Calculated properties

amorphous Sn$_{16.7}$Si$_{7.6}$In$_{6.5}$Zn$_{5.4}$O$_{63.8}$; r2SCAN with HSE06's shift (remark: a learned potential made the glass); computed Tauc gap 2.84 eV; refractive index at 633 nm 1.931
amorphous Si$_{20}$B$_6$Al$_{4.9}$Ti$_{4.2}$O$_{64.9}$; r2SCAN with HSE06's shift (remark: a learned potential made the glass); computed Tauc gap 5.06 eV; refractive index at 633 nm 1.538
amorphous Nb$_{17.5}$Al$_{15.5}$O$_{67}$; r2SCAN with HSE06's shift (remark: a learned potential made the glass); computed Tauc gap 4.35 eV; refractive index at 633 nm 1.979
amorphous Zr$_{20.7}$Ti$_{12.7}$O$_{66.7}$; r2SCAN with HSE06's shift (remark: a learned potential made the glass); computed Tauc gap 4.30 eV; refractive index at 633 nm 2.278
amorphous Zr$_{13.3}$Hf$_{10}$Si$_{10}$O$_{66.7}$; r2SCAN with HSE06's shift (remark: a learned potential made the glass); computed Tauc gap 5.47 eV; refractive index at 633 nm 1.946
amorphous Al–Si–O–N (29.9 at.% Al, 10 at.% Si, 50.5 at.% O and 9.6 at.% N); r2SCAN with HSE06's shift (remark: a learned potential made the glass); computed Tauc gap 5.44 eV; refractive index at 633 nm 1.704
amorphous La$_{35.3}$Ti$_{3.9}$O$_{60.8}$; r2SCAN with HSE06's shift (remark: a learned potential made the glass); computed Tauc gap 4.74 eV; refractive index at 633 nm 2.076
amorphous Hf$_{16.5}$Si$_{9.4}$Ta$_{6.5}$O$_{67.7}$; r2SCAN with HSE06's shift (remark: a learned potential made the glass); computed Tauc gap 5.14 eV; refractive index at 633 nm 1.906